Simulation summary

* HfZrTiN3 (P63mc): r2SCAN volume 11.1 Å³ per atom